When NiRhV2 (Cmcm) is calculated with SG4, the density of states within about 0.4 eV of the Fermi level is 1.124 states/eV per atom. We ran r²SCAN+SOC on Zr substituting for Y in YRh2GaSi (P4/nmm) (1 in 8) and found that its density of states within about 0.4 eV of the Fermi level is 0.461 states/eV per atom. We ran r2SCAN meta-GGA on a Ga dopant on an In site (GaIn) in CrInPd6 (Pmmm) (1 out of 4) and found that its density of states within about 0.4 eV of the Fermi level is 0.850 states/eV per atom, its net spin moment of the cell is 0.001 μB and its largest spin moment on one atom is 3.387 μB. When a Hf dopant on an Y site (HfY) in InNiY (P31m) (1 out of 9) is calculated with rev-vdW-DF2, the density of states within about 0.4 eV of the Fermi level is 0.692 states/eV per atom. When Ti2Nb3Ge3 (P63/mcm) is calculated with r2SCAN meta-GGA, the density of states within about 0.4 eV of the Fermi level is 0.836 states/eV per atom. We ran r²SCAN+SOC on a Sb dopant on a Mo site (SbMo) in molybdenum phosphide (MoP) (P3m1) (1 out of 18) and found that its density of states within about 0.4 eV of the Fermi level is 0.400 states/eV per atom. We ran DFT-LDA on Sc3Te4 (Cmmm) and found that its density of states within about 0.4 eV of the Fermi level is 0.423 states/eV per atom. We ran r2SCAN meta-GGA on Ca2Mg3Zn (R-3m) and found that its density of states within about 0.4 eV of the Fermi level is 0.603 states/eV per atom. When Ni substituting for Al in C11b Cr2Al (I4/mmm) (11.1% Ni) is calculated with HSE06 hybrid DFT, the density of states within about 0.4 eV of the Fermi level is 0.480 states/eV per atom. We ran MVS on La3YBi2Sb2 (Cmmm) and found that its density of states within about 0.4 eV of the Fermi level is 0.084 states/eV per atom. We ran DFT (PBEsol) on IrNi2Ru4 (P3m1) and found that its density of states within about 0.4 eV of the Fermi level is 1.147 states/eV per atom. When Ga2Mg4Sr (Cmmm) is calculated with r²SCAN+SOC, the density of states within about 0.4 eV of the Fermi level is 0.376 states/eV per atom. We ran HSE06 hybrid DFT on GaHfRh2 (P4/mmm) and found that its density of states within about 0.4 eV of the Fermi level is 0.334 states/eV per atom. We ran HSE06+D3(BJ) on a Ru dopant on a Ta site (RuTa) (site 1 of 3) in tantalum diselenide (TaSe2) (P-6m2) (1 out of 16) (remark: doubtful: the cells may differ in a second way, such as a distortion that only some of them made, so their differences needn't come from the stated change) and found that its density of states within about 0.4 eV of the Fermi level is 0.372 states/eV per atom. When a neutral vanadium antisite on the Cr site (14-fold site) in Cr3V2 (I4/mmm) (supercell size: 25 atoms) is calculated with SCAN, the density of states within about 0.4 eV of the Fermi level is 0.833 states/eV per atom. We ran vdW-DF3-opt1 on Ge3Ta4V (I4/mcm) and found that its density of states within about 0.4 eV of the Fermi level is 0.563 states/eV per atom. When ordered Cu7In0.5Ga0.5 (P4/mmm) is calculated with rMS-RPBEl, the density of states within about 0.4 eV of the Fermi level is 0.298 states/eV per atom. When S2Sc4Zn (Cmcm) is calculated with r2SCAN meta-GGA, the density of states within about 0.4 eV of the Fermi level is 0.611 states/eV per atom. When Fe6MgP4 (P-6m2) is calculated with HSE06 hybrid DFT, the density of states within about 0.4 eV of the Fermi level is 0.290 states/eV per atom. We ran r2SCAN meta-GGA on a Pb dopant on a Cu site (PbCu) (site 2 of 2) in famatinite-type Cu3SbSe4 (dopant: Pb, 16.7%) and found that its density of states within about 0.4 eV of the Fermi level is 0.531 states/eV per atom. When a neutral Cu interstitial in Au7CuIn2Sb2 (C2/m) (24-atom cell) is calculated with DFT (PBEsol) (remark: doubtful: the cells may differ in a second way, such as a distortion that only some of them made, so their differences needn't come from the stated change), the density of states within about 0.4 eV of the Fermi level is 0.376 states/eV per atom. When L12 AlPt3 is calculated with r²SCAN+SOC, the density of states within about 0.4 eV of the Fermi level is 0.563 states/eV per atom. When a neutral Pd vacancy (site 3 of 4) in Pd3Bi (Pmma) (32-atom cell) is calculated with r2SCAN meta-GGA, the density of states within about 0.4 eV of the Fermi level is 0.500 states/eV per atom. We ran HSE12s on a neutral Ni vacancy (next to 8 Al) in IrNi3CuAl5 (P4mm) (40-atom cell) and found that its density of states within about 0.4 eV of the Fermi level is 0.233 states/eV per atom. When Ag2In3La3Rh (P31m) is calculated with HSE06 hybrid DFT, the density of states within about 0.4 eV of the Fermi level is 0.737 states/eV per atom. We ran r2SCAN meta-GGA on NiPt6Zn2 (Fmmm) and found that its density of states within about 0.4 eV of the Fermi level is 0.784 states/eV per atom. We ran r2SCAN meta-GGA on the neutral C vacancy (Vac_C) (next to 4 Nb and 2 V) in CNbV (C2/m) (supercell size: 36 atoms) and found that its density of states within about 0.4 eV of the Fermi level is 0.613 states/eV per atom. When the neutral H interstitial (H_i) in La2MgSn8 (P4/mmm) (supercell size: 33 atoms) is calculated with HISS, the density of states within about 0.4 eV of the Fermi level is 0.419 states/eV per atom. We ran HISS on the neutral Mg vacancy (VMg) in MgRh2Si (Cmcm) (supercell size: 24 atoms) and found that its density of states within about 0.4 eV of the Fermi level is 0.337 states/eV per atom. When In substituting for Pt in WPt2 (Immm) (5.56% In) is calculated with r²SCAN+SOC, the density of states within about 0.4 eV of the Fermi level is 0.510 states/eV per atom. We ran r2SCAN meta-GGA on BaCd2Hg2Sr (Imm2) and found that its density of states within about 0.4 eV of the Fermi level is 0.656 states/eV per atom and its energy of mixing from BaSrHg4 and BaSrCd4 in the F-43m structure is -15.33 meV/atom. We ran DFT (PBEsol) on Ni4PdSc5 (P4/mmm) and found that its density of states within about 0.4 eV of the Fermi level is 0.676 states/eV per atom.